Computed values

SiHCl2 adsorbed on Si-terminated PtSi(011) (axes b < a < c) precovered with 6.3 Cl per nm² (1.58 nm² cell) was studied in rev-vdW-DF2 (remark: this method missed its lab check on clean surfaces), where its formation energy referenced to gas-phase HCl, SiH4 and H2 equals -1.73 eV and its adsorption energy relative to that on the clean surface (positive = destabilized) equals 0.90 eV. Within HISS, a Ga vacancy near the GaN(0001)/Al2SiO5 interface (4.1 Å into the GaN from interface 2, the N face, (000-1), of GaN against Al2SiO5, at a site bonded to 4 N, Fermi level at the VBM of GaN, against α-Ga) (remark: one site in one model; a hybrid's energy for a metal is a doubtful reference; not checked against measurements) is found to have a ΔHf (q = +1) of 6.53 eV, a ΔHf (q = 0) of 7.91 eV, a ΔHf (q = -1) of 9.87 eV and a ΔHf (q = -2) of 12.24 eV. CH2OH adsorbed on the Al/Ru-terminated RuAl(110) surface was studied in RPBE//rev-vdW-DF2 (remark: the same calculation in rev-vdW-DF2 missed its lab check), where its formation energy referenced to gas-phase CH4, H2O and H2 equals 1.76 eV. SiIOCH3 on Si-terminated HfSi(210) (b < c < a setting) was studied in r²SCAN+rVV10//rev-vdW-DF2 (remark: the same calculation in rev-vdW-DF2 missed its lab check), where its formation energy w.r.t. CH4(g), H2O(g), SiH4(g), HI(g) and H2(g) equals -1.83 eV. Within optB88-vdW//rev-vdW-DF2, Ta(CH3)2(NH)Cl2 adsorbed on N-terminated ε-TaN(10-11) (remark: the same calculation in rev-vdW-DF2 missed its lab check; some starts fell apart, so it may be short-lived) is found to have a formation energy w.r.t. Ta(s) + CH4(g) + HCl(g) + NH3(g) + H2(g) of -4.89 eV. Within HISS, a-Ga-Zn-O (Ga:Zn = 2:1) containing an Cl_i defect (averaged across sites, EF at the CBM, relative to half the Cl2 energy) (remark: a learned potential made the glass; not checked against measurements) is found to have a charged-state formation energy (q = -1) of -1.84 eV. H_i near a-Al2O3 on β-Ga2O3(-201) (5.0 Å into the β-Ga2O3 from interface 2, bonded to 1 O at charge +1, bonded to 2 Ga at charge -1, Fermi level at the VBM of β-Ga2O3, against H2 molecules) was studied in HISS (remark: one site in one model; not checked against measurements), where its ΔHf (q = +1) equals -3.76 eV and its ΔHf (q = -1) equals 6.19 eV. Within HISS, an O vacancy near the interface of nitrided SiO2 on 4H-SiC(11-20) (2.6 Å into the amorphous SiO2 from interface 1, at a site bonded to 2 Si, Fermi level at the VBM of 4H-SiC, against O2 molecules) (remark: one site in one model; its rebonding leaves an atom further out short of a bond; not converged with the cell's size; not checked against measurements) is found to have a ΔHf (q = +2) of 5.65 eV. a-Ga-Zn-O (Ga:Zn = 1:2) containing an O_i defect (where the defect of charge 0 is a peroxide species, first O coordinated to Ga at 1.89 Å and Zn at 1.98 Å, second to Zn at 1.96 and 1.98 Å, EF at the bottom of the conduction band, with respect to 1/2 O2) was studied in hybrid DFT (HSE06) (remark: a learned potential made the glass; not checked against measurements, and a related check on crystals missed; one site in one model; includes a lasting rearrangement of the glass), where its charged-state formation energy (q = -2) equals -2.27 eV. Within DFT (r2SCAN), a neutral Ti vacancy defect in TiSi2 (Cmcm, orthorhombic) (remark: not checked against measurements) is found to have an E_f (bulk Ti reference) of 2.93 eV. Within rev-vdW-DF2, cyclo-C(CHCH2)CH(O)CHCHCH adsorbed on Rh(100) (remark: this method missed its lab check) is found to have a formation energy referenced to gas-phase CH4, H2O and H2 of 5.74 eV. Ir(MeCp) adsorbed on Ir(111) precovered with 3.7 N per nm² (supercell area of 1.61 nm²) was studied in RPBE//rev-vdW-DF2 (remark: the same calculation in rev-vdW-DF2 missed its lab check on clean surfaces), where its formation energy, ΔE_form, using solid Ir, CH4 gas and H2 gas as references equals 6.81 eV. Al(hfac)I adsorbed on Al/Cu-terminated θ-CuAl2(101) (hfac: hexafluoroacetylacetonate) was studied in r²SCAN+rVV10//rev-vdW-DF2 (remark: the same calculation in rev-vdW-DF2 missed its lab check), where its formation energy relative to Al(s), HI(g), H2O(g), CH4(g), HF(g) and H2(g) equals 5.69 eV. Within rev-vdW-DF2, NH2 adsorbed on Si-terminated Mo5Si3(110) (remark: this method missed its lab check) is found to have a formation energy referenced to gas-phase NH3 and H2 of -1.24 eV. interstitial H near the interface of SiO2 on the polar faces of Al0.25Ga0.75N (3.6 Å into the amorphous SiO2 from interface 2, the N face, (000-1), of Al0.25Ga0.75N against SiO2, bonded to 1 O at charge +1, bonded to 1 Ga at charge -1, Fermi level at the VBM of Al0.25Ga0.75N, against H2 molecules) was studied in HISS (remark: one site in one model; includes a wider rearrangement of the stack; not checked against measurements), where its ΔHf (q = -1) equals 3.97 eV. Within HISS, interstitial H near the interface of GeO2 on Ge(001) (1.9 Å into the amorphous GeO2 from interface 2, bonded to 1 O at charge +1, bonded to 1 Ge at charge -1, Fermi level at the VBM of Ge, against H2 molecules) (remark: one site in one model; its rebonding leaves an atom further out short of a bond; not checked against measurements) is found to have a ΔHf (q = -1) of 1.60 eV. Within hybrid DFT (HSE06), substitutional Si on an Hf site near the amorphous HfO2/amorphous InGaZn4O7 interface (1.2 Å into the amorphous HfO2 from interface 1, at a site bonded to 5 O, Fermi level at the VBM of amorphous InGaZn4O7, against Si and hcp Hf) (remark: one site in one model; includes a wider rearrangement of the stack; a hybrid's energy for a metal is a doubtful reference; not checked against measurements) is found to have a ΔHf (q = 0) of 1.70 eV. Within hybrid DFT (HSE06), extra F atom at an interstitial site near the amorphous Al2O3/amorphous InGaZn4O7 interface (d = 0.1 Å into a-Al2O3 (interface 1), coordination 1 Al + 1 Zn for charge +1 and 2 Al for charge -1, Fermi level at the a-InGaZn4O7 valence-band maximum, μ from F2 molecules) (remark: one site in one model; includes a wider rearrangement of the stack; the defect moves or rebonds away from this site; not converged with the cell's size; not checked against measurements) is found to have a ΔHf (q = +1) of -1.70 eV, a ΔHf (q = 0) of -0.77 eV and a ΔHf (q = -1) of -0.16 eV. interstitial H near the interface of HfSiO4 on Si(001) (0.2 Å into the amorphous HfSiO4 from interface 1, the upper (001) face of Si against HfSiO4, bonded to 1 Si at charge +1, bonded to 1 Si at charge -1, Fermi level at the VBM of Si, against H2 molecules) was studied in HISS (remark: one site in one model; its depth differs with its charge; not checked against measurements), where its ΔHf (q = -1) equals 1.82 eV. Within hybrid DFT (HSE06), substitutional N on an O site near the amorphous SiO2/amorphous InGaZnO4 interface (1.3 Å into the amorphous InGaZnO4 from interface 1, at a site bonded to 1 Ga + 2 In, Fermi level at the VBM of amorphous InGaZnO4, against N2 molecules and O2 molecules) (remark: one site in one model; includes a wider rearrangement of the stack; an unsure charge correction; not checked against measurements) is found to have a ΔHf (q = +4) of -3.16 eV. A neutral Hf vacancy in HfC (Fm-3m) was studied in RPBE on r²SCAN geometries (remark: not checked against measurements; the vacancy reconstructs), where its E_f (bulk Hf reference) equals 8.19 eV. O-vacancy defect near the interface of an amorphous La2O3 film on amorphous HfO2 (3.5 Å from interface 1 on the amorphous La2O3 side, bonded to 4 La atoms, EF at the valence-band top of amorphous La2O3, relative to molecular O2) was studied in hybrid DFT (HSE06) (remark: one site in one model; the defect moves or rebonds away from this site; not converged with the cell's size; a lower structure may be missing; not checked against measurements), where its ΔHf (q = +2) equals -2.41 eV. adsorbed SiH3 on the Co/Si-terminated (100) surface of CoSi at a cyclopentadienyl precoverage of 1.9 nm⁻² (supercell area of 1.56 nm²) was studied in optB88-vdW//rev-vdW-DF2 (remark: the same calculation in rev-vdW-DF2 missed its lab check on clean surfaces), where its formation energy referenced to gas-phase SiH4 and H2 equals -1.13 eV. Within hybrid DFT (HSE06), interstitial H near the interface of amorphous Al2O3 on amorphous In3GaZn2O8 (6.8 Å into the amorphous In3GaZn2O8 from interface 2, bonded to 1 O at charge +1, bonded to 1 In + 1 Zn at charge -1, Fermi level at the VBM of amorphous In3GaZn2O8, against H2 molecules) (remark: one site in one model; its depth differs with its charge; not checked against measurements) is found to have a ΔHf (q = -1) of 3.45 eV.